DFT results

Calculations on a Pt interstitial defect (Pt_i) in alpha-aluminum(III) oxide (R-3c) (charge -1, spin 1/2, about C1 symmetry, nucleus: O with 3 Al at 1.78 to 1.89 Å and 1 Pt at 2.24 Å, 2.24 Å from the atom with the most spin) with DD-PBE0 on HSE06 geometries (remark: this charge is never the stable one) yield an isotropic ¹⁷O HFCC of -137 MHz, a ¹⁷O dipolar hyperfine coupling T (A∥ = a_iso + 2T) of -17.5 MHz, a ¹⁷O quadrupolar coupling constant CQ of -1.54 MHz and a local spin population from Voronoi analysis of 0.108 electrons.
Calculations on Sc at the Hf position paired with Si at the Hf position (Sc_Hf–Si_Hf) in m-hafnium(IV) oxide (charge -2, spin 1/2, about C1 symmetry, nucleus: O with 3 Hf at 2.06 to 2.15 Å, 2.78 Å from the atom with the most spin) with PBEsol on HSE06 geometries yield an isotropic ¹⁷O HFCC of -26.9 MHz, a ¹⁷O dipolar hyperfine coupling T (A∥ = a_iso + 2T) of -2.52 MHz, a ¹⁷O quadrupolar coupling constant CQ of -0.87 MHz and a local spin population from Voronoi analysis of 0.035 electrons.